Relaxed structures from a DFT study of these cases, among others:
- the reaction O(surface) + 2 HBr(g) → 2 Br(surface) + H2O(g) on initially bare rutile SnO2(110), after replacing 0.8 O per nm² by 2 Br each
- the reaction O(surface) + Br2(g) → 2 Br(surface) + 1/2 O2(g) on initially bare rutile SnO2(110), after replacing 0.8 O per nm² by 2 Br each
- the reaction O(surface) + 2 HBr(g) → 2 Br(surface) + H2O(g) on initially bare rutile SnO2(110), after replacing 1.6 O per nm² by 2 Br each
- the reaction O(surface) + Br2(g) → 2 Br(surface) + 1/2 O2(g) on initially bare rutile SnO2(110), after replacing 1.6 O per nm² by 2 Br each
- the reaction O(surface) + 2 HBr(g) → 2 Br(surface) + H2O(g) on initially bare rutile SnO2(110), after replacing 2.3 O per nm² by 2 Br each
- the reaction O(surface) + Br2(g) → 2 Br(surface) + 1/2 O2(g) on initially bare rutile SnO2(110), after replacing 2.3 O per nm² by 2 Br each
- the removal of one surface atom as SnBr4(g) on initially bare rutile SnO2(110), after replacing 2.3 O per nm² by 2 Br each
- the reaction O(surface) + 2 HBr(g) → 2 Br(surface) + H2O(g) on initially bare rutile SnO2(110), after replacing 3.1 O per nm² by 2 Br each

They can include metastable forms and reference structures, such as a clean host or a free molecule. Learned potentials proposed many of the starting structures, and made any amorphous part.

The surface at one coverage (Br2O95Sn48), relaxed in r2SCAN+rVV10 with the first 72 atoms held:
145
Lattice="11.7086 0 0 4.0184 10.9974 0 0 0 32" pbc="T T F"
O 7.163 0.916 2
O 9.784 2.749 2
O 12.405 4.582 2
O 3.318 6.415 2
O 5.939 8.248 2
O 8.56 10.081 2
Sn 5.852 0 3.164
Sn 8.473 1.833 3.164
Sn 11.095 3.666 3.164
Sn 13.716 5.498 3.164
Sn 4.628 7.331 3.164
Sn 7.25 9.164 3.164
O 9.682 0.104 3.285
O 4.644 1.728 3.286
O 12.303 1.937 3.285
O 7.265 3.561 3.286
O 3.216 3.77 3.285
O 9.886 5.394 3.286
O 5.837 5.603 3.285
O 12.507 7.226 3.286
O 8.458 7.436 3.285
O 3.42 9.059 3.286
O 11.079 9.269 3.285
O 6.041 10.892 3.286
Sn 11.706 0 3.57
Sn 2.619 1.833 3.57
Sn 5.24 3.666 3.57
Sn 7.861 5.498 3.57
Sn 10.482 7.331 3.57
Sn 13.104 9.164 3.57
O 7.163 0.916 4.616
O 9.784 2.749 4.616
O 12.405 4.582 4.616
O 3.318 6.415 4.616
O 5.939 8.248 4.616
O 8.56 10.08 4.616
O 11.706 0 5.556
O 2.619 1.833 5.556
O 5.24 3.666 5.556
O 7.861 5.499 5.556
O 10.482 7.332 5.556
O 13.103 9.165 5.556
Sn 7.163 0.916 6.634
Sn 9.784 2.749 6.634
Sn 12.405 4.582 6.634
Sn 3.317 6.415 6.634
Sn 5.939 8.248 6.634
Sn 8.56 10.081 6.634
O 9.226 0.756 6.745
O 5.099 1.077 6.744
O 11.847 2.589 6.745
O 7.72 2.91 6.744
O 2.76 4.421 6.745
O 10.341 4.743 6.744
O 5.381 6.254 6.745
O 12.962 6.576 6.744
O 8.002 8.087 6.745
O 3.875 8.409 6.744
O 10.623 9.92 6.745
O 6.496 10.242 6.744
Sn 1.308 0.916 6.898
Sn 3.929 2.749 6.898
Sn 6.551 4.582 6.898
Sn 9.172 6.415 6.898
Sn 11.793 8.248 6.898
Sn 14.414 10.081 6.898
O 11.706 0 8.166
O 2.619 1.833 8.166
O 5.24 3.666 8.166
O 7.861 5.498 8.166
O 10.482 7.331 8.166
O 13.104 9.164 8.166
O 7.13 0.914 8.726
O 9.775 2.764 8.713
O 12.393 4.594 8.719
O 3.328 6.404 8.713
O 5.973 8.255 8.726
O 8.566 10.067 8.751
Sn 8.465 1.826 9.961
Sn 11.093 3.664 9.987
Sn 13.717 5.5 9.986
Sn 4.636 7.339 9.961
O 9.643 0.161 10.121
O 4.673 1.676 10.145
O 12.257 1.996 10.125
O 3.169 3.828 10.119
O 12.555 7.173 10.119
O 3.461 9.006 10.123
Sn 7.268 9.181 10.063
O 11.051 9.324 10.142
Sn 9.85 10.983 10.064
Sn 11.703 0.001 10.246
O 7.305 3.518 10.171
Sn 5.23 3.661 10.221
O 9.913 5.336 10.174
O 5.809 5.657 10.167
Sn 10.493 7.339 10.223
O 8.421 7.472 10.196
Sn 13.111 9.167 10.247
O 6.072 10.842 10.15
Sn 2.613 1.832 10.251
Sn 7.86 5.496 10.259
O 7.187 0.943 11.315
O 9.778 2.747 11.315
O 12.4 4.586 11.329
O 3.326 6.415 11.317
O 5.913 8.226 11.311
O 8.563 10.073 11.435
O 5.185 3.677 12.229
O 10.559 7.32 12.225
O 11.666 0.029 12.261
O 2.572 1.872 12.262
O 13.155 9.151 12.263
O 7.869 5.459 12.377
Sn 7.163 0.921 13.297
Sn 9.791 2.742 13.294
Sn 12.405 4.589 13.314
Sn 3.314 6.41 13.302
Sn 5.929 8.252 13.289
O 5.163 1.077 13.468
O 7.937 8.063 13.464
O 10.652 9.986 13.462
O 6.48 10.171 13.457
O 9.182 0.828 13.61
O 11.8 2.661 13.614
O 7.759 2.885 13.59
O 2.72 4.475 13.599
Sn 6.454 4.516 13.612
O 10.356 4.703 13.584
O 5.355 6.291 13.582
Sn 9.258 6.493 13.587
O 13.003 6.526 13.596
O 3.915 8.334 13.61
Sn 8.563 10.082 13.564
Sn 1.302 0.894 13.707
Sn 3.896 2.709 13.712
Sn 11.835 8.297 13.712
Sn 14.426 10.089 13.722
O 10.513 7.343 14.836
O 11.7 0.01 14.888
O 2.592 1.816 14.88
O 5.206 3.658 14.86
O 13.136 9.174 14.9
Br 7.861 5.509 15.634
Br 8.548 10.044 16.064

The surface at one coverage (Br2O95Sn48), relaxed in r2SCAN+rVV10 with the first 72 atoms held:
145
Lattice="11.7086 0 0 4.0184 10.9974 0 0 0 32" pbc="T T F"
O 7.163 0.916 2
O 9.784 2.749 2
O 12.405 4.582 2
O 3.318 6.415 2
O 5.939 8.248 2
O 8.56 10.081 2
Sn 5.852 0 3.164
Sn 8.473 1.833 3.164
Sn 11.095 3.666 3.164
Sn 13.716 5.498 3.164
Sn 4.628 7.331 3.164
Sn 7.25 9.164 3.164
O 9.682 0.104 3.285
O 4.644 1.728 3.286
O 12.303 1.937 3.285
O 7.265 3.561 3.286
O 3.216 3.77 3.285
O 9.886 5.394 3.286
O 5.837 5.603 3.285
O 12.507 7.226 3.286
O 8.458 7.436 3.285
O 3.42 9.059 3.286
O 11.079 9.269 3.285
O 6.041 10.892 3.286
Sn 11.706 0 3.57
Sn 2.619 1.833 3.57
Sn 5.24 3.666 3.57
Sn 7.861 5.498 3.57
Sn 10.482 7.331 3.57
Sn 13.104 9.164 3.57
O 7.163 0.916 4.616
O 9.784 2.749 4.616
O 12.405 4.582 4.616
O 3.318 6.415 4.616
O 5.939 8.248 4.616
O 8.56 10.08 4.616
O 11.706 0 5.556
O 2.619 1.833 5.556
O 5.24 3.666 5.556
O 7.861 5.499 5.556
O 10.482 7.332 5.556
O 13.103 9.165 5.556
Sn 7.163 0.916 6.634
Sn 9.784 2.749 6.634
Sn 12.405 4.582 6.634
Sn 3.317 6.415 6.634
Sn 5.939 8.248 6.634
Sn 8.56 10.081 6.634
O 9.226 0.756 6.745
O 5.099 1.077 6.744
O 11.847 2.589 6.745
O 7.72 2.91 6.744
O 2.76 4.421 6.745
O 10.341 4.743 6.744
O 5.381 6.254 6.745
O 12.962 6.576 6.744
O 8.002 8.087 6.745
O 3.875 8.409 6.744
O 10.623 9.92 6.745
O 6.496 10.242 6.744
Sn 1.308 0.916 6.898
Sn 3.929 2.749 6.898
Sn 6.551 4.582 6.898
Sn 9.172 6.415 6.898
Sn 11.793 8.248 6.898
Sn 14.414 10.081 6.898
O 11.706 0 8.166
O 2.619 1.833 8.166
O 5.24 3.666 8.166
O 7.861 5.498 8.166
O 10.482 7.331 8.166
O 13.104 9.164 8.166
O 7.15 0.935 8.719
O 9.767 2.766 8.712
O 12.439 4.595 8.725
O 5.915 8.22 8.725
O 8.55 10.102 8.712
O 3.323 6.407 8.752
Sn 5.849 0 9.986
Sn 8.474 1.836 9.986
Sn 11.103 3.674 9.959
Sn 7.239 9.159 9.959
O 9.638 0.167 10.117
O 12.258 1.992 10.106
O 9.93 5.344 10.124
Sn 2.024 5.517 10.063
Sn 4.605 7.322 10.063
O 8.422 7.497 10.106
O 11.035 9.331 10.117
O 6.072 10.834 10.124
Sn 11.7 0.003 10.246
O 4.684 1.683 10.184
Sn 2.605 1.827 10.221
O 7.293 3.507 10.184
O 3.191 3.818 10.192
Sn 7.871 5.509 10.221
O 5.8 5.643 10.192
O 12.54 7.18 10.155
Sn 10.482 7.339 10.246
O 3.452 9.012 10.155
Sn 13.1 9.17 10.248
Sn 5.238 3.669 10.268
O 7.165 0.912 11.323
O 9.789 2.752 11.314
O 12.389 4.549 11.315
O 5.975 8.251 11.314
O 8.555 10.077 11.314
O 3.323 6.407 11.435
O 2.569 1.78 12.229
O 7.928 5.528 12.229
O 11.669 0.053 12.261
O 10.445 7.385 12.261
O 13.059 9.228 12.258
O 5.248 3.655 12.385
Sn 7.165 0.913 13.303
Sn 9.785 2.755 13.298
Sn 12.399 4.578 13.298
Sn 5.945 8.253 13.298
Sn 8.554 10.082 13.298
O 12.932 6.51 13.431
O 3.947 8.414 13.431
O 5.122 1.046 13.546
O 7.741 2.878 13.546
O 2.706 4.42 13.502
O 5.401 6.305 13.502
Sn 3.297 6.444 13.549
O 9.176 0.834 13.626
O 11.799 2.643 13.612
Sn 3.816 2.69 13.597
Sn 6.645 4.668 13.597
O 10.373 4.692 13.579
O 7.968 8.151 13.612
O 10.567 9.995 13.626
O 6.533 10.195 13.579
Sn 1.259 0.887 13.727
Sn 9.216 6.451 13.726
Sn 11.802 8.248 13.705
Sn 14.411 10.072 13.704
O 2.604 1.794 14.86
O 7.903 5.499 14.86
O 10.506 7.355 14.898
O 13.098 9.172 14.864
O 15.695 10.983 14.898
Br 5.311 3.564 15.61
Br 3.236 6.531 16.056

The surface at one coverage (Br4O94Sn48), relaxed in r2SCAN+rVV10 with the first 72 atoms held:
146
Lattice="11.7086 0 0 4.0184 10.9974 0 0 0 32" pbc="T T F"
O 7.163 0.916 2
O 9.784 2.749 2
O 12.405 4.582 2
O 3.318 6.415 2
O 5.939 8.248 2
O 8.56 10.081 2
Sn 5.852 0 3.164
Sn 8.473 1.833 3.164
Sn 11.095 3.666 3.164
Sn 13.716 5.498 3.164
Sn 4.628 7.331 3.164
Sn 7.25 9.164 3.164
O 9.682 0.104 3.285
O 4.644 1.728 3.286
O 12.303 1.937 3.285
O 7.265 3.561 3.286
O 3.216 3.77 3.285
O 9.886 5.394 3.286
O 5.837 5.603 3.285
O 12.507 7.226 3.286
O 8.458 7.436 3.285
O 3.42 9.059 3.286
O 11.079 9.269 3.285
O 6.041 10.892 3.286
Sn 11.706 0 3.57
Sn 2.619 1.833 3.57
Sn 5.24 3.666 3.57
Sn 7.861 5.498 3.57
Sn 10.482 7.331 3.57
Sn 13.104 9.164 3.57
O 7.163 0.916 4.616
O 9.784 2.749 4.616
O 12.405 4.582 4.616
O 3.318 6.415 4.616
O 5.939 8.248 4.616
O 8.56 10.08 4.616
O 11.706 0 5.556
O 2.619 1.833 5.556
O 5.24 3.666 5.556
O 7.861 5.499 5.556
O 10.482 7.332 5.556
O 13.103 9.165 5.556
Sn 7.163 0.916 6.634
Sn 9.784 2.749 6.634
Sn 12.405 4.582 6.634
Sn 3.317 6.415 6.634
Sn 5.939 8.248 6.634
Sn 8.56 10.081 6.634
O 9.226 0.756 6.745
O 5.099 1.077 6.744
O 11.847 2.589 6.745
O 7.72 2.91 6.744
O 2.76 4.421 6.745
O 10.341 4.743 6.744
O 5.381 6.254 6.745
O 12.962 6.576 6.744
O 8.002 8.087 6.745
O 3.875 8.409 6.744
O 10.623 9.92 6.745
O 6.496 10.242 6.744
Sn 1.308 0.916 6.898
Sn 3.929 2.749 6.898
Sn 6.551 4.582 6.898
Sn 9.172 6.415 6.898
Sn 11.793 8.248 6.898
Sn 14.414 10.081 6.898
O 11.706 0 8.166
O 2.619 1.833 8.166
O 5.24 3.666 8.166
O 7.861 5.498 8.166
O 10.482 7.331 8.166
O 13.104 9.164 8.166
O 7.141 0.902 8.719
O 9.81 2.768 8.72
O 3.296 6.4 8.719
O 5.965 8.267 8.72
O 12.4 4.579 8.752
O 8.555 10.078 8.752
Sn 8.473 1.833 9.937
Sn 4.628 7.332 9.936
O 9.655 0.159 10.15
O 4.684 1.677 10.123
O 7.306 3.518 10.15
Sn 11.113 3.679 10.062
O 3.181 3.826 10.123
Sn 13.697 5.486 10.063
O 5.81 5.658 10.15
O 12.547 7.176 10.123
O 3.461 9.017 10.15
Sn 7.268 9.177 10.062
O 11.044 9.325 10.123
Sn 9.852 10.985 10.063
Sn 2.624 1.837 10.221
O 12.26 1.975 10.182
Sn 5.237 3.664 10.22
O 9.906 5.341 10.182
Sn 10.488 7.336 10.221
O 8.415 7.474 10.182
Sn 13.101 9.163 10.22
O 6.061 10.839 10.182
Sn 7.857 5.496 10.252
Sn 15.72 10.994 10.252
O 7.197 0.941 11.304
O 9.751 2.727 11.297
O 3.352 6.439 11.304
O 5.906 8.225 11.297
O 12.402 4.581 11.437
O 8.557 10.079 11.437
O 2.654 1.857 12.218
O 5.238 3.665 12.227
O 10.517 7.356 12.218
O 13.102 9.164 12.227
O 7.833 5.479 12.364
O 15.696 10.978 12.364
Sn 7.161 0.916 13.286
Sn 9.78 2.747 13.269
Sn 3.316 6.415 13.286
Sn 5.935 8.246 13.269
O 5.166 1.081 13.473
O 11.777 2.573 13.463
O 2.787 4.484 13.473
O 10.302 4.683 13.462
O 13.03 6.58 13.473
O 7.932 8.072 13.463
O 10.65 9.983 13.473
O 6.457 10.181 13.462
O 9.198 0.809 13.595
Sn 1.384 0.97 13.57
O 7.76 2.865 13.595
Sn 6.473 4.528 13.624
Sn 12.41 4.586 13.566
O 5.353 6.308 13.595
Sn 9.248 6.468 13.57
O 3.915 8.364 13.595
Sn 14.336 10.027 13.624
Sn 8.565 10.085 13.566
Sn 3.939 2.756 13.703
Sn 11.803 8.255 13.703
O 2.616 1.831 14.828
O 10.479 7.33 14.828
O 5.242 3.667 14.878
O 13.105 9.166 14.878
Br 0.01 0.009 15.635
Br 7.874 5.507 15.635
Br 12.354 4.547 16.065
Br 8.509 10.046 16.065

The surface at one coverage (Br6O93Sn48), relaxed in r2SCAN+rVV10 with the first 72 atoms held:
147
Lattice="11.7086 0 0 4.0184 10.9974 0 0 0 32" pbc="T T F"
O 7.163 0.916 2
O 9.784 2.749 2
O 12.405 4.582 2
O 3.318 6.415 2
O 5.939 8.248 2
O 8.56 10.081 2
Sn 5.852 0 3.164
Sn 8.473 1.833 3.164
Sn 11.095 3.666 3.164
Sn 13.716 5.498 3.164
Sn 4.628 7.331 3.164
Sn 7.25 9.164 3.164
O 9.682 0.104 3.285
O 4.644 1.728 3.286
O 12.303 1.937 3.285
O 7.265 3.561 3.286
O 3.216 3.77 3.285
O 9.886 5.394 3.286
O 5.837 5.603 3.285
O 12.507 7.226 3.286
O 8.458 7.436 3.285
O 3.42 9.059 3.286
O 11.079 9.269 3.285
O 6.041 10.892 3.286
Sn 11.706 0 3.57
Sn 2.619 1.833 3.57
Sn 5.24 3.666 3.57
Sn 7.861 5.498 3.57
Sn 10.482 7.331 3.57
Sn 13.104 9.164 3.57
O 7.163 0.916 4.616
O 9.784 2.749 4.616
O 12.405 4.582 4.616
O 3.318 6.415 4.616
O 5.939 8.248 4.616
O 8.56 10.08 4.616
O 11.706 0 5.556
O 2.619 1.833 5.556
O 5.24 3.666 5.556
O 7.861 5.499 5.556
O 10.482 7.332 5.556
O 13.103 9.165 5.556
Sn 7.163 0.916 6.634
Sn 9.784 2.749 6.634
Sn 12.405 4.582 6.634
Sn 3.317 6.415 6.634
Sn 5.939 8.248 6.634
Sn 8.56 10.081 6.634
O 9.226 0.756 6.745
O 5.099 1.077 6.744
O 11.847 2.589 6.745
O 7.72 2.91 6.744
O 2.76 4.421 6.745
O 10.341 4.743 6.744
O 5.381 6.254 6.745
O 12.962 6.576 6.744
O 8.002 8.087 6.745
O 3.875 8.409 6.744
O 10.623 9.92 6.745
O 6.496 10.242 6.744
Sn 1.308 0.916 6.898
Sn 3.929 2.749 6.898
Sn 6.551 4.582 6.898
Sn 9.172 6.415 6.898
Sn 11.793 8.248 6.898
Sn 14.414 10.081 6.898
O 11.706 0 8.166
O 2.619 1.833 8.166
O 5.24 3.666 8.166
O 7.861 5.498 8.166
O 10.482 7.331 8.166
O 13.104 9.164 8.166
O 7.15 0.935 8.737
O 9.787 2.745 8.733
O 12.392 4.6 8.737
O 3.32 6.411 8.733
O 5.926 8.266 8.737
O 8.563 10.077 8.733
Sn 5.864 0.013 10.036
Sn 8.457 1.826 10.036
Sn 11.106 3.678 10.036
Sn 13.7 5.492 10.036
Sn 4.64 7.344 10.036
Sn 7.233 9.158 10.036
O 9.637 0.145 10.147
O 12.28 1.993 10.147
O 3.171 3.811 10.147
O 5.814 5.659 10.147
O 8.413 7.477 10.147
O 11.056 9.325 10.147
Sn 11.704 0.004 10.197
O 4.663 1.678 10.168
Sn 2.614 1.839 10.25
O 7.305 3.525 10.168
Sn 5.237 3.67 10.197
O 9.906 5.344 10.168
Sn 7.857 5.505 10.25
O 12.547 7.191 10.168
Sn 10.48 7.336 10.197
O 3.439 9.01 10.168
Sn 13.099 9.171 10.25
O 6.081 10.857 10.168
O 9.804 2.721 11.299
O 3.337 6.387 11.299
O 8.58 10.053 11.299
O 7.161 0.918 11.411
O 12.404 4.584 11.411
O 5.938 8.25 11.411
O 11.698 0.012 12.192
O 5.232 3.677 12.192
O 10.474 7.343 12.192
O 2.581 1.887 12.349
O 7.823 5.553 12.35
O 13.065 9.219 12.35
Sn 9.791 2.739 13.274
Sn 3.325 6.404 13.274
Sn 8.567 10.07 13.274
O 5.055 1.028 13.413
O 7.781 2.935 13.412
O 10.297 4.694 13.413
O 13.023 6.601 13.412
O 3.831 8.36 13.413
O 6.557 10.267 13.412
O 9.224 0.805 13.508
Sn 7.137 0.953 13.528
O 11.802 2.608 13.508
O 2.758 4.471 13.508
Sn 12.38 4.619 13.528
O 5.336 6.274 13.508
O 8 8.137 13.508
Sn 5.913 8.284 13.528
O 10.578 9.939 13.508
Sn 1.25 0.885 13.59
Sn 3.979 2.793 13.59
Sn 6.493 4.551 13.59
Sn 9.221 6.459 13.59
Sn 11.735 8.217 13.59
Sn 14.463 10.125 13.59
O 5.251 3.65 14.815
O 10.493 7.316 14.815
O 4.027 10.982 14.815
Br 2.694 1.726 15.623
Br 7.936 5.392 15.623
Br 13.178 9.058 15.623
Br 7.068 1.056 16.041
Br 12.31 4.722 16.041
Br 5.845 8.388 16.041

The surface at one coverage (Br8O92Sn48), relaxed in r2SCAN+rVV10 with the first 72 atoms held:
148
Lattice="11.7086 0 0 4.0184 10.9974 0 0 0 32" pbc="T T F"
O 7.163 0.916 2
O 9.784 2.749 2
O 12.405 4.582 2
O 3.318 6.415 2
O 5.939 8.248 2
O 8.56 10.081 2
Sn 5.852 0 3.164
Sn 8.473 1.833 3.164
Sn 11.095 3.666 3.164
Sn 13.716 5.498 3.164
Sn 4.628 7.331 3.164
Sn 7.25 9.164 3.164
O 9.682 0.104 3.285
O 4.644 1.728 3.286
O 12.303 1.937 3.285
O 7.265 3.561 3.286
O 3.216 3.77 3.285
O 9.886 5.394 3.286
O 5.837 5.603 3.285
O 12.507 7.226 3.286
O 8.458 7.436 3.285
O 3.42 9.059 3.286
O 11.079 9.269 3.285
O 6.041 10.892 3.286
Sn 11.706 0 3.57
Sn 2.619 1.833 3.57
Sn 5.24 3.666 3.57
Sn 7.861 5.498 3.57
Sn 10.482 7.331 3.57
Sn 13.104 9.164 3.57
O 7.163 0.916 4.616
O 9.784 2.749 4.616
O 12.405 4.582 4.616
O 3.318 6.415 4.616
O 5.939 8.248 4.616
O 8.56 10.08 4.616
O 11.706 0 5.556
O 2.619 1.833 5.556
O 5.24 3.666 5.556
O 7.861 5.499 5.556
O 10.482 7.332 5.556
O 13.103 9.165 5.556
Sn 7.163 0.916 6.634
Sn 9.784 2.749 6.634
Sn 12.405 4.582 6.634
Sn 3.317 6.415 6.634
Sn 5.939 8.248 6.634
Sn 8.56 10.081 6.634
O 9.226 0.756 6.745
O 5.099 1.077 6.744
O 11.847 2.589 6.745
O 7.72 2.91 6.744
O 2.76 4.421 6.745
O 10.341 4.743 6.744
O 5.381 6.254 6.745
O 12.962 6.576 6.744
O 8.002 8.087 6.745
O 3.875 8.409 6.744
O 10.623 9.92 6.745
O 6.496 10.242 6.744
Sn 1.308 0.916 6.898
Sn 3.929 2.749 6.898
Sn 6.551 4.582 6.898
Sn 9.172 6.415 6.898
Sn 11.793 8.248 6.898
Sn 14.414 10.081 6.898
O 11.706 0 8.166
O 2.619 1.833 8.166
O 5.24 3.666 8.166
O 7.861 5.498 8.166
O 10.482 7.331 8.166
O 13.104 9.164 8.166
O 9.798 2.728 8.72
O 5.924 8.269 8.72
O 7.138 0.898 8.757
O 12.43 4.599 8.757
O 3.292 6.399 8.757
O 8.584 10.099 8.757
Sn 8.453 1.819 10.013
Sn 11.114 3.679 10.013
Sn 4.608 7.318 10.013
Sn 7.269 9.179 10.013
Sn 5.852 0 10.144
O 7.312 3.522 10.13
O 9.906 5.336 10.131
Sn 13.715 5.499 10.144
O 5.816 5.661 10.13
O 8.411 7.475 10.13
Sn 11.706 0 10.22
O 9.652 0.14 10.188
O 4.67 1.681 10.166
Sn 2.626 1.838 10.229
O 12.28 1.977 10.188
Sn 5.247 3.671 10.183
O 3.18 3.811 10.165
Sn 7.861 5.499 10.227
O 12.542 7.186 10.166
Sn 10.475 7.326 10.183
O 3.442 9.02 10.188
Sn 13.097 9.16 10.229
O 11.053 9.316 10.166
O 6.07 10.858 10.188
O 9.811 2.711 11.272
O 5.912 8.286 11.272
O 7.19 0.938 11.422
O 12.376 4.564 11.422
O 3.347 6.434 11.422
O 8.532 10.06 11.422
O 5.28 3.694 12.165
O 10.443 7.304 12.165
O 11.706 0 12.312
O 2.642 1.849 12.31
O 7.861 5.499 12.305
O 13.08 9.148 12.31
Sn 9.794 2.734 13.24
Sn 5.928 8.263 13.24
O 5.082 1.05 13.409
O 7.802 2.929 13.387
O 2.729 4.415 13.409
O 10.295 4.672 13.387
O 5.428 6.325 13.387
O 12.993 6.582 13.409
O 7.92 8.068 13.387
O 10.64 9.947 13.409
O 9.268 0.782 13.493
Sn 1.339 0.938 13.549
Sn 7.142 0.949 13.536
O 11.809 2.558 13.493
Sn 4.03 2.82 13.533
Sn 12.381 4.613 13.536
Sn 3.342 6.384 13.535
Sn 11.692 8.177 13.533
O 3.914 8.439 13.492
Sn 8.581 10.048 13.536
Sn 14.383 10.059 13.549
O 6.454 10.216 13.492
Sn 6.527 4.566 13.564
Sn 9.195 6.431 13.564
O 5.276 3.691 14.775
O 10.447 7.307 14.775
Br 11.706 0 15.618
Br 2.725 1.907 15.575
Br 7.861 5.499 15.624
Br 12.997 9.09 15.575
Br 7.279 1.231 16.034
Br 12.071 4.581 16.034
Br 3.653 6.417 16.034
Br 8.444 9.766 16.034

The surface at one coverage (Br12O90Sn48, net moment 0.5 μB), relaxed in r2SCAN+rVV10 with the first 72 atoms held:
150
Lattice="11.7086 0 0 4.0184 10.9974 0 0 0 32" pbc="T T F"
O 7.163 0.916 2
O 9.784 2.749 2
O 12.405 4.582 2
O 3.318 6.415 2
O 5.939 8.248 2
O 8.56 10.081 2
Sn 5.852 0 3.164
Sn 8.473 1.833 3.164
Sn 11.095 3.666 3.164
Sn 13.716 5.498 3.164
Sn 4.628 7.331 3.164
Sn 7.25 9.164 3.164
O 9.682 0.104 3.285
O 4.644 1.728 3.286
O 12.303 1.937 3.285
O 7.265 3.561 3.286
O 3.216 3.77 3.285
O 9.886 5.394 3.286
O 5.837 5.603 3.285
O 12.507 7.226 3.286
O 8.458 7.436 3.285
O 3.42 9.059 3.286
O 11.079 9.269 3.285
O 6.041 10.892 3.286
Sn 11.706 0 3.57
Sn 2.619 1.833 3.57
Sn 5.24 3.666 3.57
Sn 7.861 5.498 3.57
Sn 10.482 7.331 3.57
Sn 13.104 9.164 3.57
O 7.163 0.916 4.616
O 9.784 2.749 4.616
O 12.405 4.582 4.616
O 3.318 6.415 4.616
O 5.939 8.248 4.616
O 8.56 10.08 4.616
O 11.706 0 5.556
O 2.619 1.833 5.556
O 5.24 3.666 5.556
O 7.861 5.499 5.556
O 10.482 7.332 5.556
O 13.103 9.165 5.556
Sn 7.163 0.916 6.634
Sn 9.784 2.749 6.634
Sn 12.405 4.582 6.634
Sn 3.317 6.415 6.634
Sn 5.939 8.248 6.634
Sn 8.56 10.081 6.634
O 9.226 0.756 6.745
O 5.099 1.077 6.744
O 11.847 2.589 6.745
O 7.72 2.91 6.744
O 2.76 4.421 6.745
O 10.341 4.743 6.744
O 5.381 6.254 6.745
O 12.962 6.576 6.744
O 8.002 8.087 6.745
O 3.875 8.409 6.744
O 10.623 9.92 6.745
O 6.496 10.242 6.744
Sn 1.308 0.916 6.898
Sn 3.929 2.749 6.898
Sn 6.551 4.582 6.898
Sn 9.172 6.415 6.898
Sn 11.793 8.248 6.898
Sn 14.414 10.081 6.898
O 11.706 0 8.166
O 2.619 1.833 8.166
O 5.24 3.666 8.166
O 7.861 5.498 8.166
O 10.482 7.331 8.166
O 13.104 9.164 8.166
O 7.162 0.917 8.771
O 9.784 2.75 8.771
O 12.405 4.582 8.771
O 3.317 6.415 8.771
O 5.939 8.248 8.771
O 8.56 10.081 8.771
Sn 5.852 0 10.088
Sn 8.473 1.833 10.088
Sn 11.094 3.666 10.088
Sn 13.716 5.499 10.088
Sn 4.628 7.332 10.088
Sn 7.249 9.165 10.088
Sn 11.706 0 10.191
O 9.654 0.144 10.186
O 4.671 1.689 10.186
Sn 2.619 1.833 10.191
O 12.275 1.977 10.186
O 7.292 3.522 10.186
Sn 5.24 3.666 10.191
O 3.188 3.81 10.186
O 9.913 5.355 10.186
Sn 7.861 5.499 10.191
O 5.809 5.643 10.186
O 12.534 7.188 10.186
Sn 10.482 7.332 10.191
O 8.43 7.475 10.186
O 3.447 9.021 10.186
Sn 13.103 9.165 10.191
O 11.052 9.308 10.186
O 6.068 10.854 10.186
O 7.162 0.916 11.414
O 9.784 2.749 11.414
O 12.405 4.582 11.414
O 3.317 6.415 11.414
O 5.939 8.248 11.414
O 8.56 10.081 11.414
O 11.706 0 12.254
O 2.619 1.833 12.254
O 5.24 3.666 12.254
O 7.861 5.499 12.254
O 10.482 7.332 12.254
O 13.103 9.165 12.254
O 9.233 0.747 13.392
O 5.092 1.086 13.392
O 11.854 2.58 13.392
O 7.714 2.919 13.392
O 2.766 4.412 13.392
O 10.335 4.752 13.392
O 5.388 6.245 13.392
O 12.956 6.585 13.392
O 8.009 8.078 13.392
O 3.868 8.418 13.392
O 10.63 9.911 13.392
O 6.49 10.251 13.392
Sn 1.308 0.917 13.478
Sn 7.162 0.917 13.488
Sn 3.929 2.749 13.478
Sn 9.784 2.749 13.488
Sn 6.551 4.582 13.478
Sn 12.405 4.582 13.488
Sn 3.317 6.415 13.488
Sn 9.172 6.415 13.478
Sn 5.939 8.248 13.488
Sn 11.793 8.248 13.478
Sn 8.56 10.081 13.488
Sn 14.414 10.081 13.478
Br 11.706 0 15.523
Br 2.619 1.833 15.523
Br 5.24 3.666 15.523
Br 7.861 5.499 15.523
Br 10.482 7.332 15.523
Br 13.104 9.164 15.523
Br 7.163 0.917 16.022
Br 9.784 2.75 16.023
Br 12.405 4.582 16.023
Br 3.317 6.415 16.022
Br 5.938 8.248 16.023
Br 8.56 10.081 16.023
